DFT results

* SrCu2GeAs (I4mm): r2SCAN meta-GGA electrical resistivity at 300 K 18 μΩ·cm